{"compound": "bare monoclinic WO3(001)", "system": "ordered monolayer of the carboxylic acid C5H10O2 (R-COOH → RCOO* + H*, R = butyl, H* on a surface anion)", "method": "r2SCAN+rVV10 on rev-vdW-DF2 geometries", "remark": "not checked against measurements; a small difference, which magnifies errors; at one density or more, protons moved, so the layer isn't quite the equation's product", "reaction energy per additional molecule as coverage goes from 1.84 to 3.69 nm⁻² (negative if favourable) [eV]": -1.5}
{"compound": "bare TiN(100) slab", "system": "inhibitor layer of trichloro(propyl)silane (bound by Si(nPr)Cl3 → SiC3H7Cl2* + Cl*), 1.78 nm² of surface per supercell", "method": "optB88-vdW//r2SCAN+rVV10", "remark": "r2SCAN+rVV10 missed its lab check on layers' densities and losses; its electronic state is in doubt", "mean reaction energy of the molecules added between 0 and 0.6 per nm² [eV]": -2.46, "mean reaction energy of the molecules added between 0.6 and 1.1 per nm² [eV]": -2.42, "mean reaction energy of the molecules added between 1.1 and 1.7 per nm² [eV]": -2.27, "mean reaction energy of the molecules added between 1.7 and 2.2 per nm² [eV]": -1.59}
{"compound": "bare Mo(110)", "system": "ordered monolayer of the thiol C12H23F3S (R-SH → RS* + ½ H2, R = 12,12,12-trifluorododecyl)", "method": "r2SCAN+rVV10 on rev-vdW-DF2 geometries", "remark": "not checked against measurements; a small difference, which magnifies errors", "reaction energy per additional molecule as coverage goes from 3.58 to 4.09 nm⁻² (negative if favourable) [eV]": -3.6, "reaction energy per additional molecule as coverage goes from 4.09 to 4.77 nm⁻² (negative if favourable) [eV]": -3.7}
{"compound": "pristine (100) facet of Cu", "system": "ordered monolayer of the alkyne C6H10 (R-C≡CH → RCC* + ½ H2, R = butyl)", "method": "optB88-vdW on rev-vdW-DF2 geometries", "remark": "not checked against measurements; a small difference, which magnifies errors", "reaction energy per additional molecule as coverage goes from 3.94 to 4.51 nm⁻² (negative if favourable) [eV]": -1.2, "reaction energy per additional molecule as coverage goes from 4.51 to 5.26 nm⁻² (negative if favourable) [eV]": -1.1}
{"compound": "bare α-Al2O3(0001) slab", "system": "ordered monolayer of the thiol C6HF5S (R-SH → RS* + H*, R = pentafluorophenyl, H* on a surface anion)", "method": "r2SCAN+rVV10 on rev-vdW-DF2 geometries", "remark": "not checked against measurements; a small difference, which magnifies errors", "reaction energy per additional molecule as coverage goes from 2.56 to 3.41 nm⁻² (negative if favourable) [eV]": -1.5}
{"compound": "pristine (110) facet of W", "system": "ordered monolayer of the phosphonic acid C2H7O3P (R-PO(OH)2 → RPO3H* + ½ H2, R = ethyl)", "method": "rev-vdW-DF2", "remark": "not checked against measurements; a small difference, which magnifies errors", "reaction energy per additional molecule as coverage goes from 3.54 to 4.04 nm⁻² (negative if favourable) [eV]": -2.9, "reaction energy per additional molecule as coverage goes from 4.04 to 4.72 nm⁻² (negative if favourable) [eV]": -3.6}
{"compound": "methyl-terminated amorphous SiO2 with residual OH (2.8 Si-CH3 and 1.4 OH per nm²), a model of SiOCH", "system": "inhibitor layer of trichloro(propyl)silane (bound by Si(nPr)Cl3 + H* → SiC3H7Cl2* + HCl), 1.45 nm² of surface per supercell", "method": "optB88-vdW//r2SCAN+rVV10", "remark": "r2SCAN+rVV10 missed its lab check on layers' densities and losses; another form might fill its gaps; one patch of a glass that a learned potential made; the slab may have a lower form; this layer may not form", "mean reaction energy of the molecules added between 0 and 0.7 per nm² [eV]": -0.88, "mean reaction energy of the molecules added between 0.7 and 1.4 per nm² [eV]": 0.51}
{"compound": "bare Cu2O(111)", "system": "ordered monolayer of the sulfonic acid C6H6O3S (R-SO3H → RSO3* + H*, R = phenyl, H* on a surface anion)", "method": "rev-vdW-DF2", "remark": "not checked against measurements; a non-stoichiometric surface may be more stable; a small difference, which magnifies errors; at one density or more, not every molecule is bonded to the surface; at one density or more, protons moved, so the layer isn't quite the equation's product; at one density or more, includes a rearrangement of the surface", "reaction energy per additional molecule as coverage goes from 3.23 to 4.84 nm⁻² (negative if favourable) [eV]": -0.7}
{"compound": "amorphous Si3N4 with surface densities of 4.3 NH2 and 4.3 NH per nm²", "system": "inhibitor layer of pyrrole (bound by pyrrole → C4H4N* + H*, opening a bond of the surface), 1.16 nm² of surface per supercell", "method": "optB88-vdW//r2SCAN+rVV10", "remark": "r2SCAN+rVV10 missed its lab check on layers' densities and losses; one patch of a glass that a learned potential made; sensitive to the site; the slab has a lower form; this layer may not form", "mean reaction energy of the molecules added between 0 and 0.9 per nm² [eV]": -2.06}
{"compound": "amorphous HfO2 surface bearing 6.7 OH groups per nm²", "system": "inhibitor layer of butylphosphonic acid (bound by BuPO3H2 + OH* → PC4H10O3* + H2O), 1.19 nm² of surface per supercell", "method": "r2SCAN+rVV10", "remark": "this method missed its lab check on layers' densities and losses; one patch of a glass that a learned potential made; sensitive to the site; some protons have moved", "mean reaction energy of the molecules added between 0 and 0.8 per nm² [eV]": -2.15, "mean reaction energy of the molecules added between 0.8 and 1.7 per nm² [eV]": -1.93, "mean reaction energy of the molecules added between 1.7 and 2.5 per nm² [eV]": -1.85, "mean reaction energy of the molecules added between 2.5 and 3.3 per nm² [eV]": -1.21, "mean reaction energy of the molecules added between 3.3 and 4.2 per nm² [eV]": -0.92}
{"compound": "pristine (111) facet of Au", "system": "ordered monolayer of the thiol C11H25NS (R-SH → RS* + ½ H2, R = 11-aminoundecyl)", "method": "r2SCAN+rVV10 on rev-vdW-DF2 geometries", "remark": "not checked against measurements; without the metal adatoms that real thiolates bind; without the herringbone reconstruction; a small difference, which magnifies errors", "reaction energy per additional molecule as coverage goes from 3.92 to 4.58 nm⁻² (negative if favourable) [eV]": -1.6, "reaction energy per additional molecule as coverage goes from 4.58 to 5.49 nm⁻² (negative if favourable) [eV]": -0.9}
{"compound": "adsorbate-free monoclinic ZrO2(-111) surface", "system": "ordered monolayer of the carboxylic acid C9H18O2 (R-COOH → RCOO* + H*, R = octyl, H* on a surface anion)", "method": "r2SCAN+rVV10 on rev-vdW-DF2 geometries", "remark": "not checked against measurements; a small difference, which magnifies errors", "reaction energy per additional molecule as coverage goes from 2.25 to 4.51 nm⁻² (negative if favourable) [eV]": -2.1}
{"compound": "pristine (0001) facet of Ru", "system": "ordered monolayer of the phosphonic acid C8H19O3P (R-PO(OH)2 → RPO3H* + ½ H2, R = octyl)", "method": "BEEF-vdW on rev-vdW-DF2 geometries", "remark": "not checked against measurements; a small difference, which magnifies errors", "reaction energy per additional molecule as coverage goes from 3.17 to 3.97 nm⁻² (negative if favourable) [eV]": -1.7, "reaction energy per additional molecule as coverage goes from 3.97 to 4.54 nm⁻² (negative if favourable) [eV]": -1.4}
{"compound": "bare Ir(111)", "system": "ordered monolayer of the phosphonic acid C12H27O3P (R-PO(OH)2 → RPO3H* + ½ H2, R = dodecyl)", "method": "rev-vdW-DF2", "remark": "not checked against measurements; a thicker slab probably binds a little more strongly; a small difference, which magnifies errors", "reaction energy per additional molecule as coverage goes from 3.93 to 4.49 nm⁻² (negative if favourable) [eV]": -1.6, "reaction energy per additional molecule as coverage goes from 4.49 to 5.24 nm⁻² (negative if favourable) [eV]": -1.9}
{"compound": "Si(100)-(2×1) surface with one NH2 and one H per dimer and all NH2 groups aligned on one side of the row", "system": "inhibitor layer of aniline (bound by aniline → C6H6N* + H*, opening a bond of the surface), 1.18 nm² of surface per supercell", "method": "r2SCAN+rVV10", "remark": "this method missed its lab check on layers' densities and losses; this layer may not form", "mean reaction energy of the molecules added between 0 and 0.8 per nm² [eV]": -0.72, "mean reaction energy of the molecules added between 0.8 and 1.7 per nm² [eV]": -0.92, "mean reaction energy of the molecules added between 1.7 and 2.5 per nm² [eV]": -0.56, "mean reaction energy of the molecules added between 2.5 and 3.4 per nm² [eV]": 0.11}